PBEsol gives YS2 (yttrium disulfide) (P42/mnm) (remark: doubtful: the cell is unstable against strain in DFT) an elastic modulus C11 of -10.21 GPa, an elastic modulus C12 of 146.1 GPa, an elastic modulus C13 of 47.41 GPa, an elastic modulus C33 of 94.79 GPa and an elastic modulus C44 of -14.27 GPa.